DFT results

At the HISS level, interstitial H near the interface of pseudomorphic Si0.5Ge0.5 on Si(001) (8.1 Å into the Si0.5Ge0.5 from interface 1, bonded to 1 Ge + 1 Si at charge +1, bonded to 1 Si at charge -1) (remark: one site in one model; shallow levels aren't counted) shows a lowest-energy charge state with the Fermi level at the Si0.5Ge0.5 valence band edge of 1 e and a stable charge state at the CBM of Si0.5Ge0.5 of -1 e.

According to HISS, a Si dangling bond (backed by two Si and one Ge) near the interface of HfO2/SiO2 on Si0.5Ge0.5(001) strained to Si (0.6 Å into the Si0.5Ge0.5 from interface 1, the upper (001) face of Si0.5Ge0.5 against SiO2) (remark: one site in one model; shallow levels aren't counted) has a lowest-energy charge state with the Fermi level at the Si0.5Ge0.5 valence band edge of 0.00 e and a stable charge state at the CBM of Si0.5Ge0.5 of -1 e.